Simulation summary

[rSCAN] CsRbLi2Br2Cl2 [Amm2] (remark: doubtful: it includes the strain energy of another functional's geometry): alloy formation enthalpy from the Amm2 parent compounds CsRbLi2Br4 and CsRbLi2Cl4 = 20.50 meV atom⁻¹